crystal	space group	system	theory	remark	result
NbInSn	Fddd	-	r2SCAN	-	enthalpy of formation -0.07 eV/atom
DyPtAu	I4mm	-	r2SCAN	4f moments left out	net spin moment 0.00 Bohr magnetons per atom
Ba2SrGe2	Pnma	-	r2SCAN	-	volume per atom 33.7 Å^3/atom
AgAl3As2Se2	P-4m2	-	GLLB-SC	-	calculated GLLB-SC direct–fundamental gap difference 0.00 eV
Ge3N4	Cmmm	-	r2SCAN	-	high-frequency dielectric constant ε_∞ (r2SCAN) 6.40
C3H	R-3m	-	diffusion Monte Carlo on cohesion (with LDA's fixed nodes)	-	diffusion Monte Carlo cohesive energy 6.38 eV/atom
Co2FeNb3Te6	P31m	(0001)-oriented surface	r2SCAN+rVV10	-	surface formation energy 0.20 J/m²
Rb4K2Zr2Se2BrClF8	P4mm	-	diffusion Monte Carlo on cohesion (with LDA's fixed nodes)	-	diffusion Monte Carlo cohesive energy 4.52 eV/atom
Sc3AsSe6	P63/mcm	-	r2SCAN+rVV10	-	enthalpy of formation -1.40 eV/atom
Y4FeAs4O	Pmmn	-	r2SCAN+rVV10	-	net spin moment 0.00 Bohr magnetons per atom
MgB2C6	F222	-	r2SCAN	-	volume per atom 9.8 Å^3/atom
BaNb2Co2As4	Amm2	-	r2SCAN	the magnetic order is undecided	net spin moment 0.00 Bohr magnetons per atom
AuAlWO6	Pmma	-	r2SCAN	-	calculated smallest direct gap 1.88 eV
SrLuYO4	P-6	-	r2SCAN	-	net spin moment 0.00 Bohr magnetons per atom
CrMoO5	P-1	-	r2SCAN+rVV10	-	largest local moment 1.94 μB; magnetisation μ_0M 0.00 T; energy of the lowest non-ferromagnetic order relative to the ferromagnetic state -5 meV per magnetic atom
Ti14SiO30	P-42m	-	r2SCAN	-	enthalpy of formation -3.27 eV/atom
ZrVSbO7	P21/m	-	r2SCAN+rVV10	-	calculated density 4.37 g/cm3; energy above the convex hull of competing phases -1 meV per atom; cohesive energy of the solid 5.91 eV/atom
pyrochlore Y2Hf2O7	-	-	r2SCAN	-	B_0 182 GPa
NbVS4	Pmma	-	r2SCAN+rVV10	-	largest local moment 1.04 μB; magnetisation μ_0M 0.00 T; energy of the lowest non-ferromagnetic order relative to the ferromagnetic state -4 meV per magnetic atom
Ti3MoN4	Pm-3m	-	r2SCAN	-	G 167 GPa; E 425 GPa
Cu5FeSc6O13	P-6m2	-	r2SCAN+U	-	G 48 GPa; E 132 GPa
SrZnTeO5	C2/c	-	r2SCANh	-	net spin moment 0.00 Bohr magnetons per atom
LaBiO2	P-3	-	r2SCAN+rVV10	-	net spin moment 0.00 Bohr magnetons per atom
Ti2O3	Immm	bands: r2scan, kelvin: 600	r2SCAN+DMFT on the frontier bands at 600 K	-	instantaneous local moment √⟨m_z²⟩ from DMFT for the frontier bands 0.98 μB